Computed values

MgCd2S3 [Cmc21] was studied in r2SCAN+rVV10, where its lattice thermal conductivity along a at 300 K by the Boltzmann equation in r2SCAN equals 5.42 W/(m K), its lattice thermal conductivity along b at 300 K by the Boltzmann equation in r2SCAN equals 6.03 W/(m K), its lattice thermal conductivity along c at 300 K by the Boltzmann equation in r2SCAN equals 6.94 W/(m K), its free path beyond which half of the heat is carried at 300 K by the Boltzmann equation in r2SCAN equals 146.2 nm, its mean lattice thermal conductivity with one isotope of each element at 300 K by the Boltzmann equation in r2SCAN equals 6.27 W/(m K) and its share of the heat-carrying phonons' scattering that is by four-phonon collisions at 300 K by the Boltzmann equation in r2SCAN equals 19.6 %.

The (301) surface plane of Ni5Rh4 [I4/mmm] was studied in DFT (LDA), where its surface energy equals 2.45 J/m2.

Within DFT-r2SCAN, LuPt2Si2 [I4/mmm] is found to have a width of the hyperbolic range of photon energy of 0.00 eV, a chroma C* of 4, a lightness L* of 76, a redness a* of 1, a yellowness b* of 4 and a least plasma energy over polarisations of 4.80 eV.

Ga4SnSe7 [Pc] was studied in r2SCAN+rVV10, where its density equals 4.97 g/cm³, its energy above competing phases equals -4 meV/atom and its cohesive energy equals 3.52 eV/atom. Measurements on Ga4SnSe7 (Pc) find a density of 5.009 g/cm³ (monoclinic, single crystal, X-ray density).